Simulation summary

compound	symmetry	system	functional	remark	vacuum work function [eV]
EuNiSi$_2$	No. 63	(001) slab, 4.0 Å film	vdW-DF2	not the ground state	3.95
TiVRuSn	No. 216	(110) slab, 8.9 Å film	vdW-DF-cx	-	4.02
Mg$_2$Pd$_3$Sb	No. 164	(11$\bar{2}$0) slab, 6.8 Å film	r2SCAN+D3(BJ)	-	4.36
CaZn$_2$GaAl	No. 44	(100) slab, 10.2 Å film	r2SCAN+rVV10	-	4.05
ZrPdIn$_2$	No. 63	(001) slab, 13.9 Å film	r2SCAN+SOC	-	4.17
Ti$_4$CP$_2$N	No. 164	(11$\bar{2}$0) slab, 4.7 Å film	LDA	-	4.11
MgAu$_2$Ga	No. 194	(10$\bar{1}$0) slab, 3.8 Å film	r2SCAN+SOC	-	4.29
ScZr$_2$Co	No. 62	(100) slab, 15.4 Å film	r²SCAN	-	3.51
MgSc$_2$Ge$_2$	No. 127	(100) slab, 13.9 Å film	HSE06	-	3.31
Zr$_2$TiNb$_2$N$_5$	No. 107	(110) slab, 8.8 Å film	r²SCAN	-	2.59
SrPdP	No. 109	(100) slab, 8.4 Å film	LDA	-	2.85
Nb$_3$Mo$_2$Ru	-	(010) slab, about 14 Å thick ({110} on the underlying cubic axes), with Co for the outermost Ru	r²SCAN	doubtful	4.29
Pd3In	P63/mmc	(0001) surface, 6.8 Å film	r²SCAN	-	4.79
Nb$_3$Ni$_2$	No. 139	(110) slab, 9.0 Å film	PBEsol	-	4.46
Co$_2$Cu$_3$Al$_2$	No. 160	(11$\bar{2}$0) slab, 3.9 Å film	PBEsol	-	4.50
Sc$_2$S	No. 194	(10$\bar{1}$0) slab, 14.8 Å film	r²SCAN	-	2.84
PdNiSn$_4$	No. 123	(101) slab, 11.0 Å film	r²SCAN	-	4.36
MgYPt$_2$	-	(110) slab, about 7 Å thick, with Al for the outermost Mg	HSE06	doubtful	3.69
NbMo$_2$SSe$_5$	-	isolated sheet	HSE06	-	5.67
HfCoSi$_2$	No. 63	(001) slab, 7.8 Å film	TASK	-	4.08
Nb$_6$WRh	No. 139	(100) slab, 11.4 Å film	EV93	-	3.83
Au$_8$ZnAl$_2$	No. 2	(001) slab, 19.8 Å film	PBEsol	doubtful: the cells may differ in a second way, such as a distortion that only some of them made, so their differences needn't come from the stated change	4.96
RhNiP	No. 129	(100) slab, 8.7 Å film	PBEsol	-	5.08
La$_5$Pt$_2$	No. 15	(001) slab, 3.6 Å film	r²SCAN	-	2.66
Ta$_6$Nb	No. 148	(10$\bar{1}$0) slab, 10.6 Å film	r²SCAN	-	4.40
Sn$_5$Se$_6$	No. 12	(010) slab, 18.4 Å film	PBEsol	-	4.65
CuZnAs	No. 164	(0001) slab, 14.4 Å film	WC	-	5.04
Rh$_4$Ni	No. 87	(101) slab, 9.4 Å film	HSE06	-	4.52
Ce$_2$Si$_7$	No. 65	(110) slab, 22.8 Å film	HSE06	-	4.31
Y3Se2	R-3c	(11-20) surface, 13.7 Å film	r²SCAN	-	2.70
Zr$_2$PtSi$_2$Ge	-	(100) slab, about 8 Å thick (on the ordered crystal's own axes), with Sn for the outermost Ge	HSE06	doubtful: this k-mesh is coarse for a metal	4.17
TiCo	No. 63	(001) slab, 4.0 Å film	HSE06	-	4.04